Computed values

revPBE gives AlIn (space group No. 123) (remark: doubtful: the cell and its end members may not have kept one structure) a mixing energy relative to Al and In in the Fm3̄m structure of 195.4 meV/atom.
PBEsol predicts that AlIn₃ (space group No. 221) (remark: doubtful: the cell and its end members may not have kept one structure) has a mixing energy relative to Al and In in the Fm3̄m structure of 111.1 meV/atom.